Computed values

PBEsol gives antiperovskite Cr3PtN (remark: not the ground state; doubtful) a volume per atom of 10.9 Å3/atom. PBEsol+DMFT gives NbRu2In (Fm-3m) (on the lattice of HfRu2In) a largest screened d-shell local moment in the paramagnetic phase of 0.000 μB and a maximum short-time (τ = 0) d-shell moment of 1.654 μB. r2SCAN+SOC predicts that rhombohedral Rb3AuC4N4 (R3c) has an E_form of -0.28 eV atom⁻¹. PBEsol predicts that cubic NbNi5 (F-43m) (under 2 GPa pressure) has a lowest optical-branch frequency at the BZ center (negative for an imaginary mode) of 98.27 cm⁻¹. PBEsol predicts that tetragonal RuPtAl2 (P4/mmm) (remark: doubtful: it relaxed to a cell whose proportions differ from the given one's by over 8%) has an electronic density of states near the Fermi level (within about 0.4 eV) of 0.201 states/eV per atom, a highest Gamma-point phonon wavenumber of the calculated cell of 352.1 cm⁻¹ and a mixing energy relative to RuAl and PtAl in the Pm-3m structure of -144.6 meV atom⁻¹. r2SCAN+D3(BJ) predicts that monoclinic BaBi2O4 (C2/m) has a lattice constant a of 19.66 angstrom, a lattice constant b of 4.428 angstrom, a c-axis length of 6.148 angstrom, a ρ of 7.690 g/cc, an average nearest-neighbor distance of 2.147 angstrom and a β angle of the conventional unit cell of 92.03 °. HSE12s+SOC predicts that Ti3Sn (Pm-3n) has an electronic density of states near the Fermi level (within about 0.2 eV) of 1.334 states/eV per atom. PBEsol gives monoclinic Li2SnMg2Te4 (C2/m) a mh* (harmonic average over directions) of 0.447 mₑ.